Compound  Case  Theory  Remark  Result
amorphous In-Zn oxide (In:Zn = 1:3)  In atom (bonded to 6 O at 2.15 to 2.26 Å), defect-free, quenched sample 3  HSE06 on r2SCAN geometries  such values missed their lab check, which had only other elements; a learned potential made the glass  ¹¹⁵In NMR quadrupolar coupling parameter C_Q 127 MHz
amorphous In-Ga-O with In:Ga = 1:1  In atom (bonded to 6 O; 2.70 Å from the defect) at interstitial H (charge +1; as a hydroxyl; nearest metals Ga at 2.4 Å, In at 2.7 Å, Ga at 3.0 Å, Ga at 3.0 Å and In at 3.1 Å)  LAK on r2SCAN geometries  such values missed their lab check, which had only other elements; a learned potential made the glass  ¹¹⁵In NMR quadrupolar coupling parameter C_Q -207 MHz
amorphous In-Ga-Zn oxide (In:Ga:Zn = 2:1:1)  In atom (with a share of the trapped electrons; neighbours O at 2.04, 2.15, 2.28 and 2.29 Å; nearest metal In at 2.78 Å; 2.05 Å from the defect) at an O vacancy holding one H (charge -1; as H on metal; the missing O was bonded to 3 In and 1 Zn; nearest metals In at 2.0 Å, In at 2.1 Å, Zn at 2.3 Å, In at 2.5 Å and Zn at 3.3 Å)  HSE06 on r2SCAN geometries  such values missed their lab check, which had only other elements; a learned potential made the glass; it may ionize in a larger cell; metals trap two of the electrons, and in HSE06 such forms are almost never as stable as charge +1; includes a lasting rearrangement of the glass; the sign means little, as η is near 1  ¹¹⁵In NMR quadrupolar coupling parameter C_Q -314 MHz; η (EFG) 0.98
amorphous InGaZnO4 (cooled at 270 K/ps)  In atom (bonded to 5 O; to 6 O without the defect; 2.64 Å from the defect) at interstitial H (charge -1; as H on metal; nearest metals Ga at 1.5 Å, Zn at 2.5 Å, In at 2.6 Å, Zn at 2.9 Å and In at 3.3 Å)  r²SCAN  such values missed their lab check, which had only other elements; a learned potential made the glass; usually not the lowest form at this charge  ¹¹⁵In NMR quadrupolar coupling parameter C_Q 272 MHz; η (EFG) 0.40